Calculated properties

MACE-MPA-0 (machine-learned potential) gives MnPt2Ni5 (space group Cmmm) a formation energy from the elements of -0.14 eV atom⁻¹.

PET-OMat-S (machine-learned potential) gives ε-NbN (space group P63/mmc) a formation energy from the elements of -0.92 eV atom⁻¹. As measured, NbN (phase not stated) has a formation enthalpy of -59 kcal/mol (298 K).

r2SCAN predicts that Hf4TeSe3 (space group Cc) (Cc order with 50% unlike pairs) has a formation energy from the elements of -1.13 eV atom⁻¹.

MACE-MPA-0 (machine-learned potential) predicts that the manganese iron nitride MnFe₃N₄ (space group Pc) has a formation energy from the elements of -0.13 eV atom⁻¹.